DFT results

Crystal & Symmetry & Functional & Density [g/cc] & Atomization energy per atom [eV atom⁻¹] & DOS at EF [per eV per atom] \\
\hline
Ba2Pt & R-3m, #166 & r2SCAN+rVV10 & 5.86 & 4.19 & 0.437 \\